{"formula": "amorphous Al0.8Sc0.2O1.5 on InP", "xc": "dielectric-dependent PBE0", "remark": "a learned potential made the glass; this method failed its lab check", "calculated gate dielectric bandgap [eV]": 6.982}